Calculated properties

With PBEsol+DMFT, we obtain for rhombohedral Hf<sub>2</sub>PdTe<sub>3</sub>Se<sub>3</sub> in R3 a calculated electronic band gap of 0.32 eV.
Calculations on CsRbAg2Se2 in P4mm (on the lattice of CsRbNa2Se2) with r2SCAN+D3(BJ) yield a calculated electronic band gap of 1.09 eV.
With hybrid DFT (HSE06), we obtain for Bi2S2Se in Immm a calculated electronic band gap of 1.26 eV.
With r2SCAN+D3(BJ), we obtain for tetragonal Mg<sub>2</sub>ZnN<sub>2</sub> in I4/mmm (at 8 GPa) a calculated electronic band gap of 0.53 eV.